bare amorphous HfO2, reaction [C6H5N]H* + HfCl4 → [C6H5N]HfCl3* + HCl at a full inhibitor layer of aniline (bound by aniline → C6H6N* + H*; 1.7 per nm²), less one molecule per cell,, 1.19 nm² cell, gas at 10 Pa by transition-state theory on rev-vdW-DF2//r²SCAN+rVV10 (remark: not checked against measurements; from a constrained structure, not a true saddle; one patch of a glass that a learned potential made; the reference layer relaxed to a lower form; the true top may be higher; with estimated vibrations) → log10(r<sub>net</sub> / s⁻¹) per site at 150 °C, competing reactions neglected -7.7, log10(r<sub>net</sub> / s⁻¹) per site at 250 °C, competing reactions neglected -3.7, log10(r<sub>net</sub> / s⁻¹) per site at 350 °C, competing reactions neglected -1.0